- Cu₂CdSnO₄ (space group P312), neutral vacancy on the copper sublattice (V_Cu), 24-atom cell, from the pure elements: DFT-PBE (remark: doubtful: it includes the strain energy of another functional's geometry) energy of formation 1.0 eV
- W₂S₃Se (space group P3m1), neutral selenium antisite on the tungsten site (Se_W) (next to 3 S and 3 Se), 24-atom cell, from the pure elements: r²SCAN+rVV10 (remark: doubtful: it includes the strain energy of another functional's geometry) energy of formation 6.3 eV